Q: What does r2SCAN give for Mn2TaGa (space group Fm-3m)?
A: The formation energy is -0.15 eV atom⁻¹.

Task: estimate the r2SCAN result for Zn3AlPS3 (space group #160).
Answer: net magnetization 0.00 μB per atom

Q: What does r2SCAN+rVV10 give for AlSi8C8N (space group #156)?
A: The formation energy is -0.46 eV atom⁻¹.

Task: estimate the Boltzmann equation in PET-MAD, on a structure that the potential relaxed and DFT didn't result for Cu3Mg2SbO6 (space group #12) (temperature: 300).
Answer: MLIP-BTE ⟨κ_lat⟩ at 300 K 20.64 W/m-K, largest principal value of the lattice thermal conductivity tensor at 300 K (machine learning interatomic potential, phonon BTE) 37.63 W/m-K, phonon thermal conductivity κ_ph in the direction where it is lowest, from the Boltzmann equation with an ML potential at 300 K 9.86 W/m-K, anisotropy factor κ_lat(max)/κ_lat(min) at T = 300 K from the BTE with MLIP force constants 3.82, directionally averaged lattice thermal conductivity κ_L of the isotopically pure crystal at 300 K from the phonon BTE with an ML potential 21.27 W/m-K and average phonon linewidth-to-frequency ratio at 300 K from the Boltzmann transport equation with a machine-learned interatomic potential 1.18 %

Task: estimate the r2SCAN result for ZnSi2O5 (space group #58).
Answer: net magnetization 0.00 μB per atom

Task: estimate the r2SCAN result for Ag2BeSiS4 (space group #82).
Answer: κ_L along a at 300 K (BTE, r2SCAN) 1.48 W/m-K, κ_ph(300 K) parallel to b from the Peierls–Boltzmann equation at the r²SCAN level 1.48 W/m-K, lattice thermal conductivity along the c axis at 300 K (BTE, r2SCAN) 1.20 W/m-K, Λ_50 at 300 K (phonon BTE, r2SCAN) 8.1 nm, average LTC at 300 K excluding isotope scattering, from r2SCAN Boltzmann transport calculations 1.40 W/m-K and 4ph scattering rate Γ_4ph normalised by the total rate for heat-carrying modes at 300 K (BTE with r2SCAN force constants) 30.4 %

Q: What does r2SCAN+rVV10 give for Hg2SiTe4 (space group #82)?
A: The formation energy is -0.15 eV atom⁻¹.

Q: What does r2SCAN give for ZnMnS2 (space group #115)?
A: The density ρ is 3.75 g/cm^3, the formation energy with respect to competing phases is 10 meV atom⁻¹ and the cohesive energy is 3.68 eV atom⁻¹.

Q: What does r2SCAN+rVV10 give for GaAlGe4As2 (space group #160)?
A: The K_0 is 74 GPa.

Task: estimate the HSE06 result for Cs2CuTaSe4 (space group #70).
Answer: calculated minimum vertical gap between the valence and conduction bands 3.20 eV

Task: estimate the r2SCAN result for Zn2Be11S12 (space group #5).
Answer: calculated band gap 2.24 eV

Task: estimate the r2SCAN result for YTaRhIrSb2 (space group #24).
Answer: density ρ 10.53 g/cm^3, formation energy with respect to competing phases 3 meV atom⁻¹ and cohesive energy 5.85 eV atom⁻¹

Task: estimate the r2SCAN+rVV10 result for GeSbTe (01-13) (space group #156).
Answer: γ_surf 0.42 J/m2

Task: estimate the r2SCAN result for CrNb2O6 (space group P42/mnm).
Answer: formation energy -2.74 eV atom⁻¹

Q: What does r2SCAN give for CsCu3O2 (space group #164)?
A: The density ρ is 4.68 g/cm^3, the formation energy with respect to competing phases is -13 meV atom⁻¹ and the cohesive energy is 3.83 eV atom⁻¹.

Task: estimate the r2SCAN result for SrPb3O (space group P4/nmm).
Answer: density ρ 9.18 g/cm^3, formation energy with respect to competing phases 94 meV atom⁻¹ and DOS at the Fermi level 0.33 per eV per atom